Simulation summary

We ran r2SCAN meta-GGA on the (100) surface of In3As2Sb in I-4m2 (8.8 Å film) and found that its ionization potential is 4.89 eV. When Sc3AlInN5 in Imm2 is calculated with GGA-PBEsol, the volume is 10.9 Å³ per atom. We ran GGA-PBE on In substituting for Bi in Sr4Bi3 in I-43d (16.7% In) and found that its lattice constant a is 10.25 Å, its mean distance from the doped site to its 8 nearest neighbours is 3.667 Å and its change in volume per atom is 0.934 %. We ran PBE+D4 on rhombohedral antimony in #166 and found that its calculated band gap is 0.00 eV. In experiments on Sb (amorphous), the band gap is 0.1 eV. We ran rev-vdW-DF2 on a two-dimensional (2D) nanosheet of BP (boron phosphide) in #194 (number of layers: 2) (remark: doubtful: the k-points may have missed a band edge, or a crossing of bands) and found that its ionization potential is 5.37 eV. When CoCu$_2$ in #139 is calculated with WC, the net moment is 0.54 μB per atom. When CoPd(11-20) in #187 (9.3 Å thick film) is calculated with GGA-PBEsol, the work function is 4.59 eV. We ran GGA-PBE on Co$_2$PtNi$_2$(11-20) in #160 (5.1 Å thick film) and found that its net moment is 1.07 μB per atom. When rock-salt strontia in #225 is calculated with GGA-PBEsol, the lattice constant a is 5.123 Å. As measured, it has a = 5.16 Å (rocksalt, 298 K). When rhombohedral bismuth(11-20) in #166 (11.5 Å thick film) is calculated with GGA-PBE, the surface energy is 0.35 J/m². As measured, Bi (phase not stated) has a mean surface energy of 0.55 J/m² (523 K). When B$_3$As$_2$Sb(11-20) in #156 (5.2 Å thick film) is calculated with GGA-PBEsol, the surface energy is 1.44 J/m². When the (100) surface of Nb2C in Pnma (16.3 Å film) is calculated with r2SCAN meta-GGA, the density of states within about 0.2 eV of the Fermi level is 0.471 states/eV per atom. When ordered W$_{0.125}$Mo$_{0.875}$N in #187 is calculated with SevenNet-l3i5 (machine-learned potential), the elastic constant C44 is 100.7 GPa. We ran GGA-PBE on a Te$_{P}$ center in cobalt triphosphide skutterudite (8.33% Te doping) (remark: doubtful) and found that its density of states within about 0.4 eV of the Fermi level is 0.265 states/eV per atom. We ran revPBE on O3-NaCoO2 in R-3m (remark: doubtful: it includes the strain energy of another functional's geometry) and found that its energy of formation is -1.20 eV per atom. We ran PET-MAD-S 1.6+D3(BJ) (machine-learned potential) on TaVNb2O10 in P1 and found that its shear modulus (Hill average) is 48.90 GPa, its Young's modulus (Hill average) is 130.5 GPa, its highest zone-centre vibration of the computed cell is 976.3 cm⁻¹, its energy of mixing from TaNbO5 and VNbO5 in the Cm structure is 19.06 meV/atom, its Poisson's ratio (Hill average) is 0.334 and its longitudinal speed of sound in a polycrystal is 6.183 km/s. We ran PET-OMAD-S (machine-learned potential) on Nb$_3$C$_2$I in #164 and found that its elastic constant C44 is 103.1 GPa. We ran r2SCAN meta-GGA on Li$_3$AlGa$_2$S$_3$Se$_3$(010) in #8 (16.5 Å thick film) and found that its mean distance to the nearest neighbour is 2.410 Å, its distance between the film's outermost nuclei is 15.31 Å and its shortest distance between two atoms is 2.273 Å. When AgCuAl(100) in #107 (7.9 Å thick film) is calculated with r2SCAN meta-GGA (remark: doubtful), the density of states within about 0.2 eV of the Fermi level is 0.278 states/eV per atom. When AgAl in #166 is calculated with GGA-PBEsol, the volume is 16.2 Å³ per atom. We ran optB88-vdW on SnPbGe$_2$Se$_4$ in #6 and found that its mean electron mass is 0.28 electron masses. We ran GGA-PBEsol on a neutral P interstitial in In2GaAl2P5 in I-4m2 (30-atom cell) (remark: doubtful: the moment doesn't fit the electron count, so bands are partly filled on this k-mesh) and found that its net spin moment of the cell is 0.502 μB and its largest spin moment on one atom is 0.071 μB. We ran rev-vdW-DF2 on a sheet of SnBiSbTe4 in R3m (2 layers) and found that its mean distance to the nearest neighbour is 3.098 Å, its height between the outermost atoms is 25.14 Å and its mean spacing of the layers is 13.95 Å. When ordered Ta$_{0.5}$Nb$_{0.5}$N in #7 is calculated with GGA-PBEsol (remark: doubtful), the hole mass (harmonic mean over directions) is 0.175 m_e. We ran GGA-PBE on the (010) surface of BaPSe3 in P21/c (4.1 Å film) and found that its surface energy is 0.36 J/m². When MgCuAl$_2$(001) in #63 (10.6 Å thick film) is calculated with GGA-PBEsol, the work function is 4.21 eV. We ran HSE06@PBE on a two-dimensional (2D) nanosheet of ordered InSe$_{0.5}$S$_{0.5}$ in #156 (number of layers: 4) and found that its calculated smallest direct gap is 1.441 eV. When a Pb$_{In}$ center in ordered InSb$_{0.75}$As$_{0.25}$ in #215 (1 out of 16) is calculated with HSE06 hybrid DFT, the calculated gap between filled and empty levels is 0.000 eV and the largest spin moment on one atom is 0.036 μB. When a neutral Pt vacancy (next to 10 Pt and 2 Ti) in TiPt8 in I4/mmm (27-atom cell, Pt-rich) is calculated with GGA-PBE, the defect formation energy is 1.01 eV. When BaEuO2 in P4/mmm is calculated with HSE06 hybrid DFT, the largest spin moment on one atom is 6.831 μB. When the (311) face of Sn (tin) in #225 (8.6 Å thick film) is calculated with GGA-PBEsol (remark: doubtful: the cells may differ in a second way, such as a distortion that only some of them made, so their differences needn't come from the stated change), the surface energy is 0.47 J/m². Experimentally, Sn (phase not stated) has a mean surface energy of 0.685 J/m² (at high temperature, zero creep). We ran HSE06@PBE on Nb3SbO10 in Cm and found that its calculated band gap is 4.25 eV.